Ga3Si2As3 (R3m), (01-12) surface; r²SCAN (remark: may be polar); surface energy: 0.9 J/m²
monoclinic Ta3SeS8 (No. 11), (0 0 1) surface; r2SCAN+D3; surface energy: 0.3 J/m²
Tl2GaGe2Si2BO12 (I-4), (101) surface; r²SCAN; surface energy: 1.0 J/m²
orthorhombic WScB4 (No. 55), (0 4 1) surface; r²SCAN; surface energy: 2.4 J/m²
rhombohedral AlInO3 (No. 161), (01-12) surface; r²SCAN (remark: may be polar); surface energy: 1.7 J/m²
orthorhombic VTa2N5 (No. 63), (0 0 1) surface; r²SCAN (remark: may be polar); surface energy: 1.2 J/m²
hexagonal Os3Re (No. 194), (30-31) surface; r²SCAN; surface energy: 3.8 J/m²
CdIn4Al2As4Se4 (I-4m2), (001) surface; r2SCAN+rVV10 (remark: may be polar); surface energy: 0.8 J/m²
Cu2ZnSiS4 (Pc), (010) surface; r²SCAN; surface energy: 0.4 J/m²
cubic CuLi2Sb (No. 216), (1 1 1) surface; r²SCAN (remark: may be polar); surface energy: 0.6 J/m²
tetragonal Sn2Ru2La (No. 129), (1 0 0) surface; r²SCAN; surface energy: 1.2 J/m²
hexagonal In3IrRh2Zr3 (No. 174), (20-21) surface; LDA; surface energy: 1.8 J/m²
rhombohedral BeLiSb (No. 160), (11-23) surface; r2SCAN+rVV10; surface energy: 0.9 J/m²
rhombohedral scandium oxide (No. 167), (0001) surface; r²SCAN; surface energy: 1.7 J/m²
tetragonal Be2NiFe (No. 123), (1 0 2) surface; r²SCAN; surface energy: 2.6 J/m²
Cr3N (P6322), (10-10) surface, no spin; PBEsol; surface energy: 3.1 J/m²
ZnIn2SnAs4 (I-4), (121) surface; r2SCAN+rVV10; surface energy: 0.8 J/m²
orthorhombic AlZnON (No. 26), (1 1 0) surface; r²SCAN; surface energy: 1.8 J/m²
β-bismuth oxide, (0 0 1) surface; r²SCAN; surface energy: 0.4 J/m²
tetragonal RhCoFe2 (No. 123), (0 0 1) surface; r²SCAN; surface energy: 2.5 J/m²
triclinic Pd3Ca6SrO12 (No. 1), (1 -1 0) surface; r²SCAN (remark: may be polar); surface energy: 1.1 J/m²
InAl4N5 (Cmc21), (530) surface; r2SCAN+rVV10; surface energy: 2.4 J/m²
hexagonal Sc3Si5 (No. 189), (11-20) surface; r²SCAN; surface energy: 1.2 J/m²
cubic TiBi12O20 (No. 197), (1 1 0) surface; r²SCAN; surface energy: 0.5 J/m²